Computed values

PBEsol on HSE06 geometries gives the sulfur-hafnium pair (S_O–Hf_Si) in alpha-quartz SiO2 (charge +3, spin 1/2, about C1 symmetry) a total spin population on the Hf atoms of 0.00 electrons, a total spin population on the O atoms of 0.32 electrons, a total spin population on the S atoms of 0.67 electrons and a total spin population on the Si atoms of 0.01 electrons.
RPBE//r2SCAN+rVV10 gives the etch step (*N)2SiF2 + HCl(g) → (*N)SiClF2 + *NH (HCl breaking the Si-N back bond; once the site has reacted with 1 HF) on β-Si3N4(10-10) slab capped with 4.5 NH2/nm² and 4.5 NH/nm² (1.32 nm² cell) (remark: r2SCAN+rVV10 missed its lab check on barriers; a higher saddle may lie on the way; the saddle covers only a later part of the step) a transition-state energy relative to the separated reactants of 1.46 eV.
G0W0@ωB97X-D3(BJ)//ωB97X-D3(BJ) predicts that gaseous CI4 (name: tetraiodomethane) has an ionisation energy of occupied level 1, counted from the highest, degenerate levels grouped of 9.3 eV, an ionisation energy of occupied level 2, counted from the highest, degenerate levels grouped of 10.0 eV, an ionisation energy of occupied level 3, counted from the highest, degenerate levels grouped of 10.9 eV, an ionisation energy of occupied level 4, counted from the highest, degenerate levels grouped of 13.8 eV and an ionisation energy of occupied level 5, counted from the highest, degenerate levels grouped of 18.0 eV.
r2SCAN gives ordered Rh-for-Cu substitution (1 per 16 Cu sites) in Cu (Fm-3m, #225) (neutral Cu15Rh cell of symmetry Im-3m, in tension along [110], other stresses relaxed) a true tensile stress at 1% strain of 1.52 GPa, a true tensile stress at 2.5% strain of 3.32 GPa, a true tensile stress at 5% strain of 5.17 GPa, a true tensile stress at 6.2% strain of 5.59 GPa, a true tensile stress at 7.5% strain of 5.73 GPa and a true tensile stress at 8.8% strain of 5.52 GPa.
r2SCAN predicts that a Ga atom (bonded to 5 O; 3.78 Å from the defect) at an O vacancy (charge 0; the missing O was bonded to 1 In and 2 Ga; nearest metals Ga at 1.6 Å, Ga at 1.6 Å, In at 2.3 Å, Ga at 3.5 Å and Ga at 3.8 Å) in a-InGaZnO (In:Ga:Zn = 2:3:1) (remark: not checked against measurements; a learned potential made the glass; with the core hole its sign may differ) has a Ga 1s BE shift (initial state only) vs. mean Ga BE of the defect-free film of 0.66 eV and an initial-state ΔBE(Ga 1s) vs. the same atom without the defect of 0.16 eV.
collision-limit rate theory on r2SCAN-D4//ωB97X-D3(BJ) predicts that the gas-phase ligand exchange ScCp2Cl + Al(CH3)3 → Sc(CH3)CpCl + Al(CH3)2Cp (remark: not checked against measurements; no saddle was found, and the real rate may be far lower) has a log10 rate constant (upper bound, cm3 molecule-1 s-1, 100 °C, high-P limit) of -28.6, a log10 rate constant (upper bound, cm3 molecule-1 s-1, 200 °C, high-P limit) of -24.3, a log10 rate constant (upper bound, cm3 molecule-1 s-1, 300 °C, high-P limit) of -21.5 and a log10 rate constant (upper bound, cm3 molecule-1 s-1, 400 °C, high-P limit) of -19.5.
LDA predicts that tetragonal (P42/nmc) HfO2 with S on 3.12% of the anion sites (stress-free, Hf32O62S2 cell) (remark: not checked against measurements; the tetragonal cell is distorted, and is tetragonal only on average) has a smallest pseudocubic lattice constant of 5.061 Å, an intermediate pseudo-cubic cell parameter of 5.069 Å and a pseudocubic long-axis length of 5.144 Å.
PBEsol gives the band of the Si-H stretch of SiH bonded to two Si and Sn (one mode per cell) at the reacting site after the step H* + H* → H2(g) (at neighbouring atoms of two dimers in one row (Si-H and Sn-H)) on Si(001)-2x1 with a chemisorbed H layer (2.4 nm² cell) (remark: the product may have lower forms) an average length of the stretching bonds of 1.510 Å.
one-shot HSE06 on r2SCAN+rVV10 orbitals and geometries predicts that a vacuum-separated ZrO2 (010) slab containing 6 cation planes and constructed from the non-centrosymmetric orthorhombic structure (space group Pca2_1) (polar axis c, with 1 × (O replaced by NH) on each face per 27 Å² cell) (remark: not checked against measurements; the bare film is only metastable) has a ΔE per O → NH substitution vs. the bare slab (NH3 in, H2O out, negative if favorable) of 1.174 eV.
r2SCAN gives an O atom (bonded to 2 In and 2 Zn; 2.35 Å from the defect) at interstitial H (charge -1; as H on metal; nearest metals Zn at 1.9 Å, In at 1.9 Å, Zn at 2.1 Å, Zn at 2.2 Å and In at 3.4 Å) in a-InGaZnO (In:Ga:Zn = 2:1:3) (remark: not checked against measurements; a learned potential made the glass; usually not the lowest form at this charge; includes a lasting rearrangement of the glass; without the cell's charged background, about 0.2 eV higher per unit of positive charge; with the core hole its sign may differ) an O 1s BE shift (initial state only) vs. mean O BE of the defect-free film of -0.22 eV and an initial-state ΔBE(O 1s) vs. the same atom without the defect of -0.22 eV.
r2SCAN+rVV10 predicts that the band of the S-H stretch of weakly hydrogen-bonded SH bonded to Ge (the higher in wavenumber of 2 such; one mode per cell) at the reacting site after the step S-H* + Hf(NMe2)4 → S-Hf(NMe2)3* + HNMe2 on Ge(100)-(2×1) with 0.5 ML SH and 0.5 ML H (one of each on every dimer, SH all on one side of the row) (1.3 nm² cell) (remark: not checked against measurements; the product may have lower forms) has an IR intensity per cell from the dynamic dipole normal to the surface of 0.0 km/mol.
HSE06 gives the calcium-aluminum pair (Ca_Y–Al_Y) in cubic Y2O3 (charge 0, spin 1/2, on the Y site with 6 O at a mean 2.28 Å and the Y site with 6 O at a mean 2.28 Å, about C1 symmetry, nucleus: Y with 6 O at 2.22 to 2.40 Å, 2.22 Å from the atom with the most spin) (remark: a lower, rearranged state exists; the isotropic part lacks core polarization) a smallest-magnitude principal value of the ⁸⁹Y hyperfine tensor of 9.01 MHz, a ⁸⁹Y hyperfine A-tensor eigenvalue of second-largest magnitude of 9.25 MHz and a largest-magnitude principal value of the ⁸⁹Y hyperfine tensor of 9.79 MHz.
r2SCAN-D4/SMD//B3LYP-D4 predicts that the aqueous-phase F⁻ attack that cleaves the Si–N bond of the SiN_x model cluster SiF3-N(SiH3)2 (1 further explicit water, etchant at 1 mol/L, associative path) (remark: this method missed its lab check; with so few waters the separated reactants lie too high, so the etchant seems too reactive) has a fourth transition-state free energy with respect to infinitely separated reactants (silicon–nitrogen bond cleavage, 25 °C) of -69.7 kJ/mol and a Gibbs free energy of the product complex relative to the separated reactants at 25 °C of -97.2 kJ/mol.
transition-state theory on rev-vdW-DF2//r2SCAN+rVV10 predicts that the reaction O-H* + ZrCl4 → O-ZrCl3* + HCl (first ligand exchange) on hydroxylated m-HfO2(-111), OH_t = 2.3 nm⁻² and OH_br = 2.3 nm⁻² (t = terminal, br = bridging) (1.31 nm² cell) (remark: r2SCAN+rVV10 missed its lab check on barriers; a lower path may exist; other bonds change too; the products lie above the transition state) has a log10[k(100 °C)/s⁻¹], starting from the adsorbed state of 0.0, a log10[k(200 °C)/s⁻¹], starting from the adsorbed state of 2.7, a log10[k(300 °C)/s⁻¹], starting from the adsorbed state of 4.5 and a log10[k(400 °C)/s⁻¹], starting from the adsorbed state of 5.8.
PBEsol on rescaled r2SCAN geometries gives the bound F–vacancy pair, with the vacancy on the N site, in Ta5N6 (P63/mcm, #193) (F next to 4 Ta and 4 N) (remark: not checked against measurements; the real crystal is probably full of vacancies, unlike this ideal one) an E_b of interstitial F to the vacancy (no ZPE, E_b > 0 for attraction) of 3.02 eV and an E_b(F–vacancy) for interstitial F (positive = bound, incl. r²SCAN ZPE) of 3.04 eV.
r2SCAN gives an O atom (bonded to 1 In and 3 Zn; 2.72 Å from the defect) at interstitial H (charge -1; as H on metal; nearest metals Zn at 1.6 Å, In at 1.9 Å, Zn at 2.2 Å, Zn at 3.1 Å and In at 3.2 Å) in non-crystalline In-Zn oxide of metal composition In:Zn = 1:5 (remark: not checked against measurements; a learned potential made the glass; usually not the lowest form at this charge; includes a lasting rearrangement of the glass; without the cell's charged background, about 0.2 eV higher per unit of positive charge; with the core hole its sign may differ) an O 1s BE shift (initial state only) vs. mean O BE of the defect-free film of -0.44 eV and an initial-state ΔBE(O 1s) vs. the same atom without the defect of -0.44 eV.
RPBE//rev-vdW-DF2 gives RhCl(CO) adsorbed on Si-terminated MnP-structured RhSi(011) (b < a < c) precovered with 3.8 Cl nm⁻² (1.58 nm² cell) (remark: the same calculation in rev-vdW-DF2 missed its lab check on clean surfaces; an adsorbed state may be short-lived) an adsorption energy difference from the bare surface (positive if weaker) of 0.34 eV.
rev-vdW-DF2 gives the reaction SiCl* → Cl* + Si* on Si-terminated NiSi2(111) precovered with 15.6 Si per nm² (1.15 nm² cell) (remark: the barrier may be too high, as the path starts above the reactants' lowest state) a Si-Cl bond length in the transition state (breaking bond) of 2.68 Å, an abs(ν_imag) at the TS, rigid slab of 127 cm^-1, a net QTAIM charge on the adsorbate in the transition state of -0.25 e and a change in forward activation energy on including zero-point energy of -0.03 eV.
r2SCAN with HSE06 band edges + a polaron self-interaction correction predicts that potassium at the scandium position in ordered Sc0.125Al0.875N (Cm, #8) (an ordered alloy) has a ZPL (e⁻ capture at q = -1) of 2.55 eV, a reorganisation energy λ for electron capture by a centre of charge -1 of 0.74 eV, an average vibrational quantum for electron capture by a centre of charge -1 of 72 meV, a HR factor S, lower limit (e⁻ capture, charge state -1) of 10.2, a classical nonradiative multiphonon (NMP) barrier for electron capture in charge state -1 of 1.12 eV and a PL FWHM (300 K, electron capture, initial charge -1) of 0.58 eV.
ωB97M-V/SMD//B3LYP-D4 with 12 explicit outer waters and a learned potential's vibrations predicts that the aqueous conversion of [Ti(C2H3O2)2(OH)3]⁻ (octahedral, singlet, ligand bound by 3 carboxyl O) to [TiO(C2H3O2)2(OH)]⁻ (octahedral, singlet, ligand bound by 4 carboxyl O) (balanced by liquid water; ligand, in any protonation state: acetate) (remark: not checked against measurements; unsure by about 10 kJ/mol) has a standard Gibbs energy change at 25 °C of 6.0 kJ/mol.
r2SCAN+rVV10//rev-vdW-DF2 predicts that CH3NC(CH3)NCH2(ads) → CH3NC(CH3)N(ads) + CH2(ads) on NiSi(010) (Ni–Si termination, axis order b < a < c) (remark: the same calculation in rev-vdW-DF2 missed its lab check) has a barrier height from the adsorbed reactant to the transition state of 1.43 eV and a transition-state energy relative to the gas-phase reactant of -2.95 eV.
binary-encounter-Bethe (BEB) theory on G0W0 levels//ωB97X-D3(BJ) predicts that gaseous SiH3(StBu) (name: (tert-butanethiolato)silane) (remark: not checked against measurements) has an ionization rate constant K_iz for Maxwellian electrons at T_e = 2 eV of 5.3e-16 m³/s, an ionization rate constant K_iz for Maxwellian electrons at T_e = 3 eV of 4.3e-15 m³/s, an ionization rate constant K_iz for Maxwellian electrons at T_e = 5 eV of 2.8e-14 m³/s and an ionization rate constant K_iz for Maxwellian electrons at T_e = 10 eV of 1.5e-13 m³/s.
HISS predicts that an As DB with one Al, one Ga and one In back bond near the Al2O3/As-terminated In0.5Ga0.5As(001) interface (1.0 Å into the In0.5Ga0.5As from interface 2, the lower As-terminated (001) face of In0.5Ga0.5As against Al2O3, total charge 0, reaction: As-H + HCl → As-Cl + H2) (remark: one path at one site in one model; an end point may not be fully relaxed; the path dips below its end; not checked against measurements) has a reaction energy ΔE_r (E_FS − E_IS) of -0.63 eV.
RPBE ΔSCF on r2SCAN+rVV10 geometries gives a surface Al atom (bonded to 9 Al, and to Co of the adsorbate; 0.1 Å above the adsorbate-free surface's top heavy atom) beside the adsorbed product of the step CoCp2 → Co(C5H5)* + C5H5* on clean (111) surface of aluminum (coverage 0.91 per nm²) (remark: its lab check passed, but had no case like this; the product may have lower forms) an Al 2p3/2 binding energy (referenced to the Fermi level, calibrated to one measured line) of 72.83 eV and a ΔBE(Al 2p3/2) vs. the substrate peak of 0.19 eV.